With vdW-DF-C09, we obtain for the (001) surface plane of Co2PtNi8 in No. 12 (10.7 Å thick layer) a work function φ of 4.0 eV.